formula; functional; density of states N(E) averaged over approximately EF ± 0.2 eV [states/eV per atom]; Fermi velocity averaged over the Fermi surface [10⁵ m/s]
bcc niobium metal; r²SCAN; 1.447; 5.825